{"formula": "PbSrHfTiO₆", "sg": "F-43m", "case": "on the lattice of PbSrHfZrO6", "xc": "GGA-PBE", "calculated minimum direct band gap [eV]": 2.305}
{"formula": "ScInSe₂Te", "case": "freestanding sheet", "xc": "HSEsol", "remark": "doubtful", "electron affinity χ [eV]": 4.57}
{"formula": "PdPtSi₂", "sg": "Pmn2₁", "case": "+3% biaxial strain in the (001) plane", "xc": "PW91", "calculated VBM–CBM gap [eV]": 0.00}
{"formula": "TiTaTe₄", "sg": "P-3m1", "xc": "rev-vdW-DF2", "volume [A^3/atom]": 26.6}
{"formula": "HfSi5N8", "sg": "Pm", "xc": "GGA-PBE", "enthalpy of formation [eV/atom]": -1.01}
{"formula": "sphalerite (zinc monosulfide)", "case": "+1.5% shear strain between [110] and [001]", "xc": "r2SCAN meta-GGA", "calculated minimum direct band gap [eV]": 2.685, "experiment": "unstrained ZnS (zincblende, F-43m): band gap = 3.8 eV (direct)"}
{"formula": "Ga₂Al₄NP₅", "sg": "P3m1", "xc": "PET-OMAD-S (machine-learned potential)", "volume [A^3/atom]": 18.8}
{"formula": "CdMnCl₄", "case": "freestanding sheet, +1.2% biaxial strain in its plane", "xc": "PBEsol+U", "net magnetic moment μ [μ_B/atom]": 0.83}
{"formula": "Zr₃Mn₈Si", "sg": "P3m1", "case": "no spin", "xc": "GGA-PBEsol", "DOS within ~0.4 eV of EF [states/eV per atom]": 1.224, "energy difference ΔE with respect to the ferromagnetically initialised state [meV per Mn atom]": 0.39}
{"formula": "SrTe₂", "sg": "Pa-3", "xc": "GGA-PBE", "B0 [GPa]": 25}
{"formula": "Si₂GeSn", "sg": "P-4m2", "case": "+0.5% biaxial strain in the (110) plane", "xc": "PET-MAD-S 1.6 (machine-learned potential)", "strain energy [meV/atom]": 0.431, "average in-plane stress (tensile positive) [GPa]": 0.535}
{"formula": "MnFe2Ni3", "sg": "P2/m", "case": "+1% biaxial strain in the (001) plane", "xc": "GGA-PBE", "net magnetic moment μ [μ_B/atom]": 1.77}
{"formula": "spinel cadmium aluminum oxide", "xc": "HSE06@PBE", "calculated VBM–CBM gap [eV]": 4.40}
{"formula": "FeCoPd₂", "sg": "Cmmm", "xc": "GGA-PBE", "net magnetic moment μ [μ_B/atom]": 1.40}
{"formula": "Sn₄S₃Se₅", "sg": "Cm", "case": "Cm order with 46% unlike pairs", "xc": "PBE+D3(BJ)", "enthalpy of formation [eV/atom]": -0.43}
{"formula": "BaNCSCl", "sg": "P2₁/m", "case": "-1.5% uniaxial strain along [010]", "xc": "GGA-PBE", "calculated minimum direct band gap [eV]": 4.185}